Computed values

Formula & System & Functional & Internuclear distance of the Te–Cl bond [Å] \\
\hline
aqueous [TeCl6]²⁻ & octahedral, singlet & B3LYP-D4/C-PCM with no outer waters & 2.599 \\